DFT results

* La$_2$YSn (space group No. 123): PET-OMAD-S (machine-learned potential) elastic constant C44 32.84 GPa, Poisson's ratio (Hill average) 0.263, longitudinal speed of sound in a polycrystal 3.499 km/s, transverse speed of sound in a polycrystal 1.983 km/s, elastic Debye temperature 214.6 K
* RbCs$_2$P (space group No. 225): DFT (PBEsol) elastic constant C44 12.63 GPa, Poisson's ratio (Hill average) 0.365
* LaMg$_2$Zn$_2$ (space group No. 139): PET-MAD-S 1.6 (machine-learned potential) (remark: doubtful: the cell is unstable against strain in DFT) elastic constant C44 33.94 GPa, Poisson's ratio (Hill average) 0.356
* YNi$_2$Ga (space group No. 166): SevenNet-l3i5 (machine-learned potential) elastic constant C44 29.39 GPa, Poisson's ratio (Hill average) 0.332, longitudinal speed of sound in a polycrystal 4.698 km/s, transverse speed of sound in a polycrystal 2.354 km/s, elastic Debye temperature 306.4 K